Computed values

At the r2SCAN level, tetragonal Zr10CoSb5 [I422] shows a ħω_p of 2.17 eV, a root-mean-square Fermi velocity of 2.78 ×10⁵ m/s, a ρ·λ of 31.7 ×10⁻¹⁶ Ω m², a lowest Drude plasma frequency of 1.54 eV, a largest principal plasma frequency of 3.07 eV and an electrical resistivity times electron mean free path (ρ·λ) for transport along the best axis of 17.5 ×10⁻¹⁶ Ω m². According to r²SCAN+rVV10, monoclinic La4AuAsS2 [P2/m] has a density of states at the Fermi level with spin-orbit coupling of 0.69 per eV per atom. At the r2SCAN level, orthorhombic CaAg5In2 [Immm] shows a density ρ of 7.73 g/cm3. At the r²SCAN+rVV10 level, α-PtO2 [P-3m1] shows a C11 of 422 GPa, a C12 of 110 GPa, a C13 of 41.7 GPa, a C33 of 57.2 GPa, a C44 of 29.7 GPa and a C14 of -20.0 GPa. According to r2SCAN, tetragonal BaAg2PbF8 [I-4] has a nearest-neighbour bond length d(Pb–F) of 2.19 angstrom, a nearest-neighbour bond length d(Ag–F) of 2.31 angstrom and a nearest-neighbour bond length d(Ba–F) of 2.61 angstrom. At the r2SCAN level, triclinic Rb2Al2O(PO4)2 [P-1] shows an E(VB) − E(VB−1) of 0.01 eV. At the r2SCAN level, orthorhombic CaCuO2 [Cmcm] shows a density of states effective mass for electrons of 8.5 m₀, a N_C (300 K) of 6.3e+20 per cm³, an energy difference from the first conduction band to the next with the same spin of 0.00 eV, a hole effective mass of 0.88 m₀, a hole DOS mass m_dh of 3.2 m₀ and an effective density of states in the valence band at 300 K of 1.4e+20 per cm³. At the r2SCAN level, SnTcF6 [R-3] shows a Neel temperature of 3.3 K, a T_MF of 4.2 K, a Weiss temperature of -7.3 K, a spin-wave bandwidth of 0.99 meV, a largest spin-wave velocity of 0.78 km s⁻¹ and a minimum spin-wave velocity of 0.38 km s⁻¹. At the r2SCAN level, orthorhombic AgZn14Ga [Amm2] shows a reflectivity at 450 nm of 84 %, a reflectivity at 550 nm of 82 %, a reflectivity at 633 nm of 79 % and a reflectivity at 650 nm of 78 %. At the r2SCAN level, Na3FeSn3S8 [R-3m] shows a calculated E_g of 0.00 eV. At the r²SCAN + SOC level, rhombohedral Mn2NiPtSb2 [R3m] shows a magneto-crystalline anisotropy energy density K_MCA of 0.95 MJ/m³, an anisotropy energy E_ani of 0.33 meV per magnetic atom, a μ₀H_K of 2.8 T, a dimensionless magnetic hardness (κ) of 1.27, an upper bound on (BH)_max of 147 kJ/m³ and a spin magnetization of 0.86 T. According to r2SCAN, monoclinic Ba3In2Sn4 [C2/m] has a N(E_F) of 0.13 per eV per atom.